orthorhombic Cu2Ti(100) surface (space group Cmcm), 7.9 Å thick layer by PBEsol -> work function φ 4.90 eV
tetragonal Tl2SeI4 (space group I4/mmm) by LDA (remark: doubtful: it includes the strain energy of another functional's geometry) -> E_form -0.54 eV atom⁻¹
monoclinic AgAu8Pd2 (space group C2/m) by PBEsol -> theoretical electronic band gap 0.00 eV
rhombohedral TaInMn2O6 (space group R3), substitutional S impurity at the O site (S(O)) (site 1 of 2), substitution level 1/24 by r²SCAN+rVV10 (remark: doubtful: it includes the strain energy of another functional's geometry) -> substitutional energy 3.41 eV
TiAlN (space group I-4m2), Cr substituting for Ti, 1 in 10 by r2SCAN -> c 8.075 Å, doped-site bond distance d_avg, averaged over the 3 nearest neighbours 2.011 Å, atomic volume change ΔΩ/Ω0 -0.644 %
rhombohedral LaYSbBi (space group R3m) by r²SCAN+SOC -> density of states N(E) averaged over approximately EF ± 0.4 eV 0.157 states/eV per atom
orthorhombic Co2La5Ge (space group Fmmm), neutral Ge-site vacancy (V(Ge)), 32-atom supercell, referenced to the pure elements by PBEsol -> energy of formation 2.45 eV
trigonal Ni4Pt3Ge4 (space group P3m1), substitutional Pd impurity at the Pt site (Pd(Pt)) (14-fold site), substitution level 1/9 by r2SCAN -> substitutional energy -0.07 eV